Simulation summary

r2SCAN gives a missing As atom with added H near the Al$_2$O$_3$-on-In-terminated-InAs(001) interface (2.0 Å into InAs from interface 1 (cation-terminated top (001) face of InAs, in contact with Al$_2$O$_3$)) (remark: one site in one model; a nearby site is lower; a lower state of another sort isn't counted; includes a wider rearrangement of the stack; the defect moves or rebonds away from this site; its depth differs with its charge; not checked against measurements) an E$_b$,H (positive if bound) w.r.t. interstitial H 7.0 Å into InAs at E$_F$ = E$_V$(InAs) of 0.12 eV, a H binding energy, interstitial reference 7.0 Å into the InAs (positive = bound), E$_F$ at the InAs midgap of 0.12 eV and a binding energy (positive if bound) relative to interstitial H 7.0 Å into the InAs, Fermi level at the CBM of InAs of 0.12 eV.